Simulation summary

Compound, Space group, Case, Functional, Remark, Result
SnSi2O6, No. 15, conduction electrons, HSE06 + SOC, -, Seebeck coefficient at 300 K (doping 1e+18 per cm³) -400 μV/K; Seebeck coefficient at 300 K (doping 1e+19 per cm³) -210 μV/K; Seebeck coefficient at 300 K (doping 1e+20 per cm³) -67 μV/K
ordered Hf0.75Zr0.25O2, No. 121, conduction electrons, r2SCAN + SOC, -, Seebeck coefficient at 300 K (doping 1e+18 per cm³) -586 μV/K; Seebeck coefficient at 300 K (doping 1e+19 per cm³) -392 μV/K; Seebeck coefficient at 300 K (doping 1e+20 per cm³) -226 μV/K; Seebeck coefficient at 300 K (doping 1e+21 per cm³) -98 μV/K
CaZrV2O8, I-4m2, holes, HSE06 + SOC, -, Seebeck coefficient at 300 K (doping 1e+18 per cm³) 715 μV/K; Seebeck coefficient at 300 K (doping 1e+19 per cm³) 517 μV/K; Seebeck coefficient at 300 K (doping 1e+20 per cm³) 319 μV/K; Seebeck coefficient at 300 K (doping 1e+21 per cm³) 135 μV/K
CaCu2F8, I422, holes, HSE06 + SOC, "The holes are so heavy that they may hop rather than move in bands, which the calculation assumes", Seebeck coefficient at 300 K (doping 1e+18 per cm³) 755 μV/K; Seebeck coefficient at 300 K (doping 1e+19 per cm³) 557 μV/K; Seebeck coefficient at 300 K (doping 1e+20 per cm³) 361 μV/K